Calculated properties

An Ag atom occupying a Hf lattice site in baddeleyite-type hafnium(IV) oxide (charge +2, spin 1/2, about C1 symmetry, nucleus: O with 1 Ag at 2.10 Å and 3 Hf at 2.23 to 2.50 Å, 2.56 Å from the atom with the most spin) was studied in PBEsol on HSE06 geometries, where its a_iso(¹⁷O) equals -8.69 MHz, its anisotropic part b of the ¹⁷O hyperfine interaction (A∥ = a_iso + 2b) equals -10.6 MHz, its ¹⁷O CQ equals -7.06 MHz and its Voronoi spin population of the atom equals 0.072 electrons.